clean (001)-oriented monoclinic HfO2 surface, F atom (bonded to Hf of the surface) of reacted MoF6 (split into F4Mo (on Hf and O) and 2 × F (on Hf)), coverage 0.95 per nm² by HSE06 ΔSCF on r²SCAN+rVV10 geometries (remark: not checked against measurements; the surface is metastable, as it has a lower form; other products may be lower) => F 1s BE shift (reference: F attached to Mo in MoF6 vapor) -3.53 eV